With r2SCAN+rVV10, we obtain for a shorted FeCAP made of (111)-oriented Pca21 HfO2 and Ru(0001) electrodes (6 cation planes thick, hcp Ru strained to fit the film, abrupt single-domain model, polarization counted from cubic fluorite, with 1/2 O removed and 1/2 F added for each outermost cation at its top interface) (remark: not checked against measurements) an interface-averaged electron Schottky barrier in the up-polarized state minus that in the down-polarized state of 0.03 eV, an energy per unit area for upward polarization relative to downward of -0.06 J m-2 and a top-electrode voltage at which both polarization states are equally stable (to first order) of 0.08 V.